Computed values

According to HISS, the Sb_Bi defect (site 1 of 2) in calcium bismuth oxide (Ca₂Bi₂O₇) (#74) (1 out of 8) has a calculated largest Eg near the Fermi energy of 2.600 eV and a calculated energy of the lowest unoccupied state relative to the highest occupied state of 2.600 eV.